Simulation summary

HSE run on BaYBS4 (P21/m) finished: electronic permittivity = 5.20, refractive index = 2.28, birefringence = 0.092, reflectance below the gap = 0.152, electronic polarisability = 21.6 Å³ per formula unit
r²SCAN and r²SCAN+rVV10 run on La4N2TeSe2 (C2/m) finished: electronic permittivity = 6.69, ionic permittivity = 10.8, refractive index = 2.59, birefringence = 0.143, reflectance below the gap = 0.196, electronic polarisability = 39.8 Å³ per formula unit
r²SCAN run on BaP2O6 (P21/c) finished: electronic permittivity = 2.66, ionic permittivity = 4.67, refractive index = 1.63, birefringence = 0.021, reflectance below the gap = 0.058, electronic polarisability = 10.8 Å³ per formula unit [measured: BaP2O6 (amorphous): refractive index = 1.5899 (at 546.06 nm, melt-quenched glass)]
HSE run on Cu3ScS3 (R-3) finished: electronic permittivity = 8.43, refractive index = 2.90, birefringence = 0.192, reflectance below the gap = 0.238, electronic polarisability = 19.3 Å³ per formula unit
HSE run on MgWF6 (R-3) finished: electronic permittivity = 2.16, refractive index = 1.47, birefringence = 0.008, reflectance below the gap = 0.036, electronic polarisability = 7.11 Å³ per formula unit
r²SCAN+U and HSE06 run on MgCoFe4O8 (R3m) finished: electronic permittivity = 4.96, ionic permittivity = 9.48, refractive index = 2.23, birefringence = 0.070, reflectance below the gap = 0.145, electronic polarisability = 20.2 Å³ per formula unit
HSE run on NaLuCl4 (Pbcn) finished: electronic permittivity = 2.71, refractive index = 1.65, birefringence = 0.038, reflectance below the gap = 0.060, electronic polarisability = 13.5 Å³ per formula unit
HSE run on rubidium hexafluorosilicate (Fm-3m) finished: electronic permittivity = 1.86, refractive index = 1.36, birefringence = 0.000, reflectance below the gap = 0.024, electronic polarisability = 7.90 Å³ per formula unit [measured: refractive index = 1.3534 (at 589 nm)]
HSE run on InCrO4F (C2/m) finished: electronic permittivity = 3.04, refractive index = 1.74, birefringence = 0.105, reflectance below the gap = 0.073, electronic polarisability = 10.5 Å³ per formula unit
r²SCAN and r²SCAN+rVV10 run on Se2S (P1) finished: electronic permittivity = 5.99, ionic permittivity = 0.07, refractive index = 2.45, birefringence = 0.793, reflectance below the gap = 0.176, electronic polarisability = 13.1 Å³ per formula unit
r²SCAN and HSE06 run on Gd3Y5O12 (P1) finished: electronic permittivity = 3.62, ionic permittivity = 9.50, refractive index = 1.90, birefringence = 0.001, reflectance below the gap = 0.097, electronic polarisability = 33.9 Å³ per formula unit
r²SCAN and r²SCAN+rVV10 run on BaSn2S5 (Pccn) finished: electronic permittivity = 6.21, ionic permittivity = 5.90, refractive index = 2.49, birefringence = 0.216, reflectance below the gap = 0.182, electronic polarisability = 30.7 Å³ per formula unit